Simulation summary

1. Ge2Ga2Se5 (space group P-3m1, trigonal): MS2 density of states within about 0.2 eV of the Fermi level 0.152 states/eV per atom
2. PbSi4CGe4 (space group Imm2, orthorhombic), +1% (001) biaxial strain: PBE (remark: doubtful) density of states within about 0.2 eV of the Fermi level 0.119 states/eV per atom